Task: estimate the optB88-vdW//rev-vdW-DF2 result for an adlayer of NO on Si-terminated TaSi2(10-12) (1.53 nm² cell) (remark: not checked against measurements; the surface itself rearranges; at best metastable in rev-vdW-DF2; lies above a mixture of thinner and denser layers in rev-vdW-DF2).
Answer: mean adsorption energy per adsorbate (negative if bound) (8.5 per nm²) -1.99 eV

Q: What does optB88-vdW//rev-vdW-DF2 give for the Mo/Si-terminated tetragonal MoSi2(110) surface with an adsorbed CH3 layer (1.25 nm² cell) (remark: not checked against measurements; the surface itself rearranges; a forced packing, past saturation)?
A: The mean adsorption energy per adsorbate (negative if bound) (11.2 per nm²) is -1.54 eV and the mean adsorption energy per adsorbate (negative if bound) (12.0 per nm²) is -1.32 eV.

Task: estimate the rev-vdW-DF2 result for NO overlayer on Ir(111) (1.03 nm² cell).
Answer: mean adsorption energy per adsorbate (negative if bound) (1.0 per nm²) -2.24 eV, mean adsorption energy per adsorbate (negative if bound) (3.9 per nm²) -2.16 eV, mean adsorption energy per adsorbate (negative if bound) (5.8 per nm²) -2.14 eV, mean adsorption energy per adsorbate (negative if bound) (7.8 per nm²) -2.12 eV, mean adsorption energy per adsorbate (negative if bound) (9.7 per nm²) -2.09 eV and mean adsorption energy per adsorbate (negative if bound) (11.6 per nm²) -2.07 eV

Task: estimate the RPBE//rev-vdW-DF2 result for an adlayer of dmbd on Ru/Si-terminated CsCl-type RuSi(110) (0.97 nm² cell, dmbd: 2,3-dimethylbutadiene) (remark: not checked against measurements).
Answer: mean adsorption energy per adsorbate (negative if bound) (1.0 per nm²) 0.10 eV, mean adsorption energy per adsorbate (negative if bound) (2.1 per nm²) 0.50 eV and mean adsorption energy per adsorbate (negative if bound) (3.1 per nm²) 0.94 eV

Q: What does rev-vdW-DF2 give for CO overlayer on Ru(10-15) (1.35 nm² cell)?
A: The mean adsorption energy per adsorbate (negative if bound) (0.7 per nm²) is -2.17 eV, the mean adsorption energy per adsorbate (negative if bound) (3.0 per nm²) is -2.06 eV, the mean adsorption energy per adsorbate (negative if bound) (5.9 per nm²) is -2.03 eV, the mean adsorption energy per adsorbate (negative if bound) (8.9 per nm²) is -1.99 eV, the mean adsorption energy per adsorbate (negative if bound) (11.8 per nm²) is -1.83 eV and the mean adsorption energy per adsorbate (negative if bound) (14.8 per nm²) is -1.57 eV.

Q: What does RPBE//rev-vdW-DF2 give for an adlayer of C6H6 on Si-terminated C54-TiSi2(111) (1.82 nm² cell) (remark: not checked against measurements; at best metastable in rev-vdW-DF2; a forced packing, past saturation; lies above a mixture of thinner and denser layers in rev-vdW-DF2)?
A: The mean adsorption energy per adsorbate (negative if bound) (3.9 per nm²) is 2.02 eV.

Task: estimate the rev-vdW-DF2 result for AlF* on Al/Rh-terminated RhAl(110) (1.01 nm² cell) (remark: not checked against measurements).
Answer: mean adsorption energy per adsorbate (negative if bound) (1.0 per nm²) -2.89 eV, mean adsorption energy per adsorbate (negative if bound) (4.0 per nm²) -2.91 eV, mean adsorption energy per adsorbate (negative if bound) (5.9 per nm²) -2.89 eV, mean adsorption energy per adsorbate (negative if bound) (7.9 per nm²) -2.84 eV, mean adsorption energy per adsorbate (negative if bound) (9.9 per nm²) -2.70 eV and mean adsorption energy per adsorbate (negative if bound) (10.9 per nm²) -2.57 eV

Task: estimate the rev-vdW-DF2 result for Si-terminated Mo3Si(110) with an adlayer of CO (1.35 nm² cell) (remark: not checked against measurements).
Answer: mean adsorption energy per adsorbate (negative if bound) (0.7 per nm²) -1.69 eV, mean adsorption energy per adsorbate (negative if bound) (3.0 per nm²) -1.69 eV, mean adsorption energy per adsorbate (negative if bound) (5.9 per nm²) -1.66 eV and mean adsorption energy per adsorbate (negative if bound) (11.8 per nm²) -1.15 eV